First-principles data

With harmonic transition-state theory on rev-vdW-DF2, we obtain for bond cleavage in Si3H8* giving SiH3SiHSiH3* + H* on Si-terminated C54-TiSi2(111) after preadsorption of 8.8 Br atoms nm⁻² (A = 1.36 nm²) (remark: this method missed its lab check on clean surfaces' barriers; the layer has a lower arrangement that the search missed; the surface itself rearranges; counts from the reactant's rearranged layer; the top may be too high, as its layer is in a higher form than the reactant's; the search may have missed a lower arrangement of the layer; may include a further rebuilding of the surface; the layer is metastable) a log10 γ (reaction probability per gas-phase collision with the surface, no blocking by the layer, 300 °C) of -19.5.
Calculations on Sb at a substitutional site paired with Au at a substitutional site (Sb_Si–Au_Si) in diamond cubic Si [Fd-3m] (charge 0, spin 1, about C3v symmetry, nucleus: Si with 4 Si at 2.34 to 2.36 Å, 5.85 Å from the atom with the most spin, mean of 3 alike) with DD-PBE0 on HSE06 geometries (remark: the ground state is unsure; the isotropic part lacks core polarization) yield an isotropic ²⁹Si hyperfine parameter A_iso of -5.86 MHz and an A_dip(²⁹Si) (A∥ = A_iso + 2A_dip) of -1.41 MHz.